r2SCAN predicts that corundum-type Ti2O3 in R-3c (+1% biaxial strain in the (10-10) plane, other dimensions held) (remark: doubtful) has an electronic density of states near the Fermi level (within about 0.2 eV) of 0.373 states/eV per atom.

optB88-vdW predicts that Heusler MnNi2Ge in Fm-3m, #225 (under uniaxial strain of +1.5% in the [001] direction) has a magnetic moment per atom of 0.93 μB/atom.

PBE gives anatase-type ZrO2 in I41/amd, #141 a theoretical electronic band gap of 3.90 eV. When ZrO2 (phase not stated) is measured, the band gap is 5.8 eV (gate oxide).

r2SCAN+rVV10 gives TaSTe in R3m, #160 an atomic volume of 23.2 Å^3/atom.

PBEsol predicts that LaY in R3m (-0.5% biaxial strain in the (0001) plane) has an atomic volume of 32.2 Å^3/atom.

MACE-MPA-0 (machine-learned potential) predicts that Fe3CoNi8 in Pmmm, #47 ((001) plane strained biaxially by -3.6%) has an atomic volume of 10.8 Å^3/atom.

HSE06@PBE predicts that ordered Mg0.375Zn0.625O in Pm, #6 (under uniaxial strain of +2% in the [001] direction) has a theoretical minimum vertical band gap of 3.400 eV.

LDA gives bcc Fe in Im-3m a magnetic moment per atom of 2.01 μB/atom. Experimentally, Fe (Im-3m) has a saturation moment per atom of 2.22 μB (ground state).

PBEsol predicts that NiPtAg2Cu4 in P4/mmm, #123 has an E_form of 0.05 eV per atom.

PBE+D3(BJ) gives In4AlGaSe3S3 in Cm (at 1.5 GPa) a length of lattice vector a of 11.45 Å, a length of lattice vector b of 3.870 Å, a c of 12.79 Å, a crystallographic density D_x of 5.581 g/cm³, a mean NN distance of 2.542 Å and a shortest Se nearest-neighbour distance of 2.609 Å.

PBE predicts that ordered InCl0.5Br0.5 in Amm2, #38 has an atomic volume of 32.3 Å^3/atom.

r2SCAN gives Ta2Nb2V3N7 in C2/m, #12 an electronic density of states near the Fermi level (within about 0.4 eV) of 0.522 states/eV per atom.